Computed values

Task: estimate the DFT (r2SCAN) result for MnNi<sub>2</sub>Se<sub>4</sub> (space group C2/m).
Answer: mean Bader basin volume (Ni) 10.9 Å³, mean Bader basin volume (Mn) 11.0 Å³ and mean Bader basin volume (Se) 23.8 Å³

Task: estimate the DFT (r2SCAN) result for Cu<sub>5</sub>La<sub>5</sub>O<sub>13</sub> (space group P4/m).
Answer: mean Bader basin volume (La) 17.4 Å³, mean Bader basin volume (Cu) 9.0 Å³ and mean Bader basin volume (O) 11.4 Å³

Q: What does r2SCAN+rVV10 give for La<sub>3</sub>Sb<sub>2</sub>S (space group Fddd)?
A: The mean Bader basin volume (La) is 24.0 Å³, the mean Bader basin volume (Sb) is 42.7 Å³ and the mean Bader basin volume (S) is 31.7 Å³.

Task: estimate the DFT (r2SCAN) result for MgBiO<sub>3</sub> (space group P2<sub>1</sub>/c).
Answer: mean Bader basin volume (Bi) 15.1 Å³, mean Bader basin volume (Mg) 5.2 Å³ and mean Bader basin volume (O) 14.5 Å³

Q: What does r2SCAN+rVV10 give for Ba8SbP3Br4 (space group R-3m)?
A: The mean Bader basin volume (Ba) is 30.3 Å³, the mean Bader basin volume (Sb) is 54.7 Å³, the mean Bader basin volume (P) is 44.8 Å³ and the mean Bader basin volume (Br) is 44.5 Å³.

Task: estimate the DFT (r2SCAN) result for Sr2ScIr4Ge3 (space group P-4m2).
Answer: mean Bader basin volume (Sr) 17.1 Å³, mean Bader basin volume (Sc) 10.8 Å³, mean Bader basin volume (Ir) 24.6 Å³ and mean Bader basin volume (Ge) 16.6 Å³

Task: estimate the DFT (r2SCAN) result for CaRhPd2Ga4 (space group R-3m).
Answer: mean Bader basin volume (Ca) 15.1 Å³, mean Bader basin volume (Rh) 16.6 Å³, mean Bader basin volume (Pd) 20.4 Å³ and mean Bader basin volume (Ga) 16.9 Å³

Q: What does DFT (r2SCAN) give for ZnIr<sub>3</sub>Y<sub>2</sub>Si<sub>4</sub> (space group P-4m2)?
A: The mean Bader basin volume (Y) is 14.6 Å³, the mean Bader basin volume (Ir) is 25.3 Å³, the mean Bader basin volume (Zn) is 13.4 Å³ and the mean Bader basin volume (Si) is 12.3 Å³.

Task: estimate the r2SCAN+rVV10 result for Bi<sub>2</sub>Sc<sub>2</sub>K<sub>2</sub>Se (space group I4/mmm).
Answer: mean Bader basin volume (K) 25.4 Å³, mean Bader basin volume (Sc) 12.8 Å³, mean Bader basin volume (Bi) 61.0 Å³ and mean Bader basin volume (Se) 30.2 Å³

Q: What does DFT (r2SCAN) give for AuY<sub>3</sub>O<sub>6</sub> (space group P-1)?
A: The mean Bader basin volume (Y) is 12.4 Å³, the mean Bader basin volume (Au) is 17.5 Å³ and the mean Bader basin volume (O) is 13.5 Å³.

Task: estimate the r2SCAN+rVV10 result for CrCe<sub>2</sub>Cs<sub>2</sub>Se<sub>6</sub> (space group C2/m).
Answer: mean Bader basin volume (Cs) 38.4 Å³, mean Bader basin volume (Ce) 20.2 Å³, mean Bader basin volume (Cr) 11.4 Å³ and mean Bader basin volume (Se) 36.6 Å³

Q: What does DFT (r2SCAN) give for Y3CoSn3 (space group C2/m)?
A: The mean Bader basin volume (Y) is 17.6 Å³, the mean Bader basin volume (Co) is 19.9 Å³ and the mean Bader basin volume (Sn) is 33.5 Å³.

Q: What does DFT (r2SCAN) give for Sn<sub>2</sub>Al<sub>2</sub>Sr<sub>3</sub> (space group Immm)?
A: The mean Bader basin volume (Sr) is 22.6 Å³, the mean Bader basin volume (Al) is 23.2 Å³ and the mean Bader basin volume (Sn) is 52.7 Å³.

Q: What does DFT (r2SCAN) give for LaKSiO<sub>4</sub> (space group Pnma)?
A: The mean Bader basin volume (K) is 16.6 Å³, the mean Bader basin volume (La) is 18.2 Å³, the mean Bader basin volume (Si) is 2.8 Å³ and the mean Bader basin volume (O) is 14.9 Å³.

Task: estimate the DFT (r2SCAN) result for MgPb<sub>2</sub>Na<sub>2</sub>O<sub>6</sub> (space group C2/m).
Answer: mean Bader basin volume (Na) 8.5 Å³, mean Bader basin volume (Pb) 14.1 Å³, mean Bader basin volume (Mg) 4.9 Å³ and mean Bader basin volume (O) 16.6 Å³

Q: What does DFT (r2SCAN) give for VGeSb (space group P4/nmm)?
A: The mean Bader basin volume (V) is 11.1 Å³, the mean Bader basin volume (Ge) is 17.0 Å³ and the mean Bader basin volume (Sb) is 23.8 Å³.